DFT results

Within RPBE//rev-vdW-DF2, the reaction Ru(PhEt)* → Ru* + PhEt* on Ru(10-11) (PhEt: ethylbenzene) (remark: DFT didn't follow the whole path) is found to have a forward activation barrier from the adsorbed reactant of 1.29 eV.
Within r²SCAN+rVV10//rev-vdW-DF2, the reaction CH3O* → CH3* + O* on Al/Cu-terminated η2-CuAl(001) (axes b < c < a) (remark: the same calculation in rev-vdW-DF2 missed its lab check) is found to have a forward activation barrier from the adsorbed reactant of 1.60 eV.
(CH3)2NNH2* dissociating to N(CH3)2* + NH2* on Mo(110) carrying 2.3 preadsorbed (Cp) per square nanometre (simulation cell of 1.75 nm² in the surface plane) was studied in rev-vdW-DF2 (remark: this method missed its lab check on clean surfaces' barriers), where its forward activation barrier from the adsorbed reactant equals 0.18 eV.
Within rev-vdW-DF2, the reaction SiH3CH3* → CH3* + SiH3* on Ni/Si-terminated NiSi(111) precovered with 2.6 PF3 per nm² (1.16 nm² cell) (remark: this method missed its lab check on clean surfaces' barriers) is found to have a forward activation barrier from the adsorbed reactant of 1.50 eV, a reverse barrier referenced to the products adsorbed separately of 2.79 eV and a transition-state energy relative to the gas-phase reactant of 1.11 eV.